compound & system & theory & remark & gallium-71 quadrupolar coupling C_Q [MHz] \\
\hline
InGaZnO4 with an amorphous structure & Ga atom (bonded to 5 O; 3.99 Å from the defect) at an O vacancy holding two H (charge 0; as two H on metals; the missing O was bonded to 1 In and 2 Ga; nearest metals Ga at 2.0 Å, Ga at 2.0 Å, In at 2.4 Å, Zn at 2.9 Å and Zn at 3.0 Å) & HSE06 on r²SCAN geometries & such values missed their lab check; a learned potential made the glass; the sign means little, as η is near 1 & 17.3 \\